First-principles data

Calculations on Zr6BBi2 (P-62m) with r²SCAN yield an average Bader volume of Zr of 18.5 Å^3, an average Bader volume of B of 17.7 Å^3 and an average Bader volume of Bi of 32.1 Å^3. Calculations on Sm2As4O9 (P-1) with r2SCAN shifted to the HSE06 gap yield a long-wavelength refractive index of 1.94, a high-frequency dielectric constant of 3.77, an index of refraction at 589 nm of 1.98, a double refraction at long wavelengths of 0.064, a birefringence at 589 nm of 0.070 and an Abbe number of 31. With r²SCAN, we obtain for Cs$_3$BiSb$_2$O$_6$ (#164) an atomic volume of 23.0 A^3/atom. With r²SCAN, we obtain for Sr2Pd4InSn3 (P-4m2) a main component V$_{zz}$ of the EFG tensor at Sr of 1.01 ×10²¹ V/m², an asymmetry parameter of the electric field gradient at Sr of 0.22, a Sr NQCC (absolute value) of 7.46 MHz, a position of the highest-frequency peak in the strontium NQR spectrum of 1.24 MHz, a main component V$_{zz}$ of the EFG tensor at In of -2.59 ×10²¹ V/m² and an asymmetry parameter of the electric field gradient at In of 0.00. Calculations on Ba$_3$Pd$_3$Zn$_2$ (#63) with r²SCAN yield an ε″ (interband, 3 eV) of 11 and an ε″ (interband, 5 eV) of 3.4. With r2SCAN+rVV10 shifted to the HSE06 gap, we obtain for BaV$_2$O$_2$F$_8$ (#2) a refractive index at 589 nm nearly normal to the bc plane of 1.70, a b-axis refractive index at 589 nm of 1.72 and a principal refractive index at 589 nm (axis inclined 19° to c) of 1.90. With r2SCAN shifted to the HSE06 gap, we obtain for KPbPdF$_6$ (#74) a direct-transition absorption onset at α = 1 × 10⁴ cm⁻¹ of 3.25 eV, a computed offset of the absorption onset above the band gap of 0.17 eV, a direct-transition absorption onset at α = 10 × 10⁴ cm⁻¹ of 3.28 eV, a linear absorption coefficient (direct transitions, 589 nm) of 0.00 per μm and a η$_{max}$ of an ideal 0.5 μm thick solar cell (direct transitions only) of 2.4 %. Calculations on ZrMn$_3$ (#1) with r²SCAN yield a formation enthalpy of -0.08 eV atom⁻¹.